Calculated properties

K₂SnTeO₆ [R3], neutral potassium self-interstitial (Kᵢ), 40-atom supercell, referenced to the pure elements by r2SCAN meta-GGA -> energy of formation 0.06 eV
MgYPd [P-62m], (10-10) face, film thickness 19.2 Å by r2SCAN+D3(BJ)-ATM -> E_surf 1.37 J/m^2
Sr2Cu [I4/mcm], (101) surface, 10.3 Å film by r2SCAN meta-GGA -> N(E) within ~0.2 eV of E_F 0.825 states/eV per atom
Sr₃Mg₄Au₄ [Immm], neutral magnesium-on-strontium antisite (MgSr) (14-fold site), supercell size: 33 atoms by r2SCAN meta-GGA -> N(E) within ~0.4 eV of E_F 0.448 states/eV per atom
CaMg₄Rh [Pmma], neutral magnesium-on-calcium antisite (MgCa), supercell size: 24 atoms by r2SCAN meta-GGA -> largest displacement of a host atom 0.108 angstrom
Y₅Ru₄Ga [P4/mmm], neutral vacancy on the yttrium sublattice (VY) (14-fold site), 40-atom supercell, referenced to the pure elements by MACE-MPA-0 (machine-learned potential) (remark: doubtful: a label or description may not fit the structure that was computed) -> energy of formation 2.96 eV
WPt [Amm2], neutral platinum-on-tungsten antisite (PtW) (next to 8 Pt and 4 W), supercell size: 36 atoms by r2SCAN meta-GGA -> N(E) within ~0.4 eV of E_F 0.630 states/eV per atom
Pt4PdZn5 [P4/mmm], (110) surface, 4.0 Å film by r2SCAN meta-GGA -> average nearest-neighbor distance 2.609 angstrom, height difference between the highest and lowest nuclei in the film 2.535 angstrom, minimum distance between any two atoms 2.587 angstrom